Simulation summary

Na monomer on monolayer WSe2 by transition-state theory on r2SCAN+rVV10 (remark: this method missed its lab check on barriers; only a scale, as the barrier is under 3 kT) → rate constant k_hop(25 °C) per path, easiest direction 1.7e+11 s⁻¹, rate constant k_hop(100 °C) per path, easiest direction 3e+11 s⁻¹, rate constant k_hop(250 °C) per path, easiest direction 5.5e+11 s⁻¹, rate constant k_hop(400 °C) per path, easiest direction 7.8e+11 s⁻¹
isolated Cl adatom on a 1T-SnS2 monolayer by transition-state theory on HSE06//r2SCAN+rVV10 (remark: the same calculation in r2SCAN+rVV10 missed its lab check on barriers; the prefactor is assumed, and may be tenfold off) → rate constant k_hop(25 °C) per path, easiest direction 180000 s⁻¹, rate constant k_hop(100 °C) per path, easiest direction 7.4e+06 s⁻¹, rate constant k_hop(250 °C) per path, easiest direction 5.5e+08 s⁻¹, rate constant k_hop(400 °C) per path, easiest direction 6.4e+09 s⁻¹
a single Ag adatom on Pt(111) under 1.5% of biaxial tension by transition-state theory on RPBE with PBEsol's prefactor (remark: not checked against measurements; only a scale, as the barrier is under 3 kT) → rate constant k_hop(250 °C) per path, easiest direction 1.5e+11 s⁻¹, rate constant k_hop(400 °C) per path, easiest direction 2.6e+11 s⁻¹
a single Ta adatom on Ru(10-10) by transition-state theory on r2SCAN+rVV10 with PBEsol's prefactor (remark: this method missed its lab check on barriers; the slab's magnetism may be an artefact) → rate constant k_hop(25 °C) per path, easiest direction 1.5e+07 s⁻¹, rate constant k_hop(100 °C) per path, easiest direction 1.8e+08 s⁻¹, rate constant k_hop(250 °C) per path, easiest direction 3.2e+09 s⁻¹, rate constant k_hop(400 °C) per path, easiest direction 1.6e+10 s⁻¹
isolated Au adatom on clean m-HfO2(-111) by transition-state theory on HSE06//r2SCAN+rVV10 with r2SCAN+rVV10's prefactor (remark: the same calculation in r2SCAN+rVV10 missed its lab check on barriers) → rate constant k_hop(25 °C) per path, easiest direction 2.7e+07 s⁻¹, rate constant k_hop(100 °C) per path, easiest direction 2.6e+08 s⁻¹, rate constant k_hop(250 °C) per path, easiest direction 3.4e+09 s⁻¹, rate constant k_hop(400 °C) per path, easiest direction 1.4e+10 s⁻¹
single In adatom on clean Ge(100)-p(2×2) with buckled dimers by transition-state theory on r2SCAN+rVV10 (remark: this method missed its lab check on barriers; may depend on the cell and k-mesh; the prefactor is assumed, and may be tenfold off) → rate constant k_hop(25 °C) per path, easiest direction 1.4e+09 s⁻¹, rate constant k_hop(100 °C) per path, easiest direction 6.4e+09 s⁻¹, rate constant k_hop(250 °C) per path, easiest direction 3.5e+10 s⁻¹, rate constant k_hop(400 °C) per path, easiest direction 8.9e+10 s⁻¹
single gallium atom on the (111) face of copper by transition-state theory on PBEsol with r2SCAN+rVV10's prefactor (remark: the same calculation in r2SCAN+rVV10 missed its lab check on barriers; only a scale, as the barrier is under 3 kT) → rate constant k_hop(25 °C) per path, easiest direction 1.8e+11 s⁻¹, rate constant k_hop(100 °C) per path, easiest direction 2.7e+11 s⁻¹, rate constant k_hop(250 °C) per path, easiest direction 4.4e+11 s⁻¹, rate constant k_hop(400 °C) per path, easiest direction 5.7e+11 s⁻¹
single tin atom on the (111) face of gold by transition-state theory on PBEsol with r2SCAN+rVV10's prefactor (remark: the same calculation in r2SCAN+rVV10 missed its lab check on barriers; only a scale, as the barrier is under 3 kT) → rate constant k_hop(250 °C) per path, easiest direction 1.1e+11 s⁻¹, rate constant k_hop(400 °C) per path, easiest direction 2.1e+11 s⁻¹
a single Zr adatom on Rh(111) by transition-state theory on PBEsol (remark: the same calculation in r2SCAN+rVV10 missed its lab check on barriers) → rate constant k_hop(25 °C) per path, easiest direction 1.8e+07 s⁻¹, rate constant k_hop(100 °C) per path, easiest direction 1.9e+08 s⁻¹, rate constant k_hop(250 °C) per path, easiest direction 2.8e+09 s⁻¹, rate constant k_hop(400 °C) per path, easiest direction 1.2e+10 s⁻¹
single fluorine atom on the (110) face of vanadium by transition-state theory on PBEsol (remark: the same calculation in r2SCAN+rVV10 missed its lab check on barriers) → rate constant k_hop(25 °C) per path, easiest direction 9.5e+08 s⁻¹, rate constant k_hop(100 °C) per path, easiest direction 5.2e+09 s⁻¹, rate constant k_hop(250 °C) per path, easiest direction 3.7e+10 s⁻¹, rate constant k_hop(400 °C) per path, easiest direction 1.1e+11 s⁻¹
single silicon atom on the (110) face of iridium by transition-state theory on RPBE with PBEsol's prefactor (remark: the same calculation in r2SCAN+rVV10 missed its lab check on barriers) → rate constant k_hop(25 °C) per path, easiest direction 3.4e+07 s⁻¹, rate constant k_hop(100 °C) per path, easiest direction 3.2e+08 s⁻¹, rate constant k_hop(250 °C) per path, easiest direction 4.2e+09 s⁻¹, rate constant k_hop(400 °C) per path, easiest direction 1.7e+10 s⁻¹
single Pb adatom on 1L h-BN by transition-state theory on PBEsol with r2SCAN+rVV10's prefactor (remark: the same calculation in r2SCAN+rVV10 missed its lab check on barriers) → rate constant k_hop(25 °C) per path, easiest direction 3.6e+08 s⁻¹, rate constant k_hop(100 °C) per path, easiest direction 2e+09 s⁻¹, rate constant k_hop(250 °C) per path, easiest direction 1.4e+10 s⁻¹, rate constant k_hop(400 °C) per path, easiest direction 4e+10 s⁻¹
single Co atom adsorbed on a pseudomorphic Ti bilayer on Ta(110) by transition-state theory on PBEsol (remark: not checked against measurements; functionals disagree on its spin; the added element's arrangement is assumed) → rate constant k_hop(25 °C) per path, easiest direction 1.9e+07 s⁻¹, rate constant k_hop(100 °C) per path, easiest direction 2e+08 s⁻¹, rate constant k_hop(250 °C) per path, easiest direction 2.9e+09 s⁻¹, rate constant k_hop(400 °C) per path, easiest direction 1.3e+10 s⁻¹
a single Zn adatom on Ag(111) by transition-state theory on PBEsol with r2SCAN+rVV10's prefactor (remark: the same calculation in r2SCAN+rVV10 missed its lab check on barriers; only a scale, as the barrier is under 3 kT) → rate constant k_hop(25 °C) per path, easiest direction 8.4e+10 s⁻¹, rate constant k_hop(100 °C) per path, easiest direction 1.5e+11 s⁻¹, rate constant k_hop(250 °C) per path, easiest direction 2.9e+11 s⁻¹, rate constant k_hop(400 °C) per path, easiest direction 4.2e+11 s⁻¹
one Mg atom adsorbed on θ-TaN(0001) with NH occupying every site of the next N layer by transition-state theory on RPBE with rev-vdW-DF2's prefactor (remark: the same calculation in r2SCAN+rVV10 missed its lab check on barriers; an idealized termination) → rate constant k_hop(25 °C) per path, easiest direction 2100 s⁻¹, rate constant k_hop(100 °C) per path, easiest direction 180000 s⁻¹, rate constant k_hop(250 °C) per path, easiest direction 3e+07 s⁻¹, rate constant k_hop(400 °C) per path, easiest direction 5e+08 s⁻¹
single zirconium atom on the (0001) face of zinc by transition-state theory on PBEsol (remark: the same calculation in r2SCAN+rVV10 missed its lab check on barriers; the prefactor is assumed, and may be tenfold off) → rate constant k_hop(25 °C) per path, easiest direction 0.00028 s⁻¹, rate constant k_hop(100 °C) per path, easiest direction 0.68 s⁻¹, rate constant k_hop(250 °C) per path, easiest direction 5300 s⁻¹, rate constant k_hop(400 °C) per path, easiest direction 810000 s⁻¹
individual lead atom adsorbed on TiN(111) with a full oxygen adlayer continuing the nitrogen sublattice by transition-state theory on RPBE with r2SCAN+rVV10's prefactor (remark: the same calculation in r2SCAN+rVV10 missed its lab check on barriers; an idealized termination) → rate constant k_hop(25 °C) per path, easiest direction 7.9e+07 s⁻¹, rate constant k_hop(100 °C) per path, easiest direction 5.8e+08 s⁻¹, rate constant k_hop(250 °C) per path, easiest direction 5.6e+09 s⁻¹, rate constant k_hop(400 °C) per path, easiest direction 2e+10 s⁻¹
single niobium atom on the (100) face of molybdenum by transition-state theory on PBEsol (remark: the same calculation in r2SCAN+rVV10 missed its lab check on barriers) → rate constant k_hop(25 °C) per path, easiest direction 1.2e-06 s⁻¹, rate constant k_hop(100 °C) per path, easiest direction 0.0059 s⁻¹, rate constant k_hop(250 °C) per path, easiest direction 100 s⁻¹, rate constant k_hop(400 °C) per path, easiest direction 22000 s⁻¹
a single In adatom on bare RuAl(110) by transition-state theory on rev-vdW-DF2 (remark: the same calculation in r2SCAN+rVV10 missed its lab check on barriers) → rate constant k_hop(25 °C) per path, easiest direction 1.6e+07 s⁻¹, rate constant k_hop(100 °C) per path, easiest direction 2e+08 s⁻¹, rate constant k_hop(250 °C) per path, easiest direction 3.3e+09 s⁻¹, rate constant k_hop(400 °C) per path, easiest direction 1.6e+10 s⁻¹
lone Ni ad-atom directly on ZrN(100), with no layer in between by transition-state theory on r2SCAN+rVV10 (remark: this method missed its lab check on barriers; the program warned about an electronic state) → rate constant k_hop(25 °C) per path, easiest direction 0.053 s⁻¹, rate constant k_hop(100 °C) per path, easiest direction 28 s⁻¹, rate constant k_hop(250 °C) per path, easiest direction 35000 s⁻¹, rate constant k_hop(400 °C) per path, easiest direction 1.9e+06 s⁻¹
isolated Bi adatom on a 1T-ZrS2 monolayer by transition-state theory on HSE06//r2SCAN+rVV10 (remark: the same calculation in r2SCAN+rVV10 missed its lab check on barriers; the prefactor is assumed, and may be tenfold off) → rate constant k_hop(25 °C) per path, easiest direction 1.9e+08 s⁻¹, rate constant k_hop(100 °C) per path, easiest direction 1.9e+09 s⁻¹, rate constant k_hop(250 °C) per path, easiest direction 2.9e+10 s⁻¹, rate constant k_hop(400 °C) per path, easiest direction 1.4e+11 s⁻¹